(010)-oriented In3GaP2As2 surface (space group Cm, No. 8), slab thickness = 8.3 Å
functional: MS2
electron affinity: 3.93 eV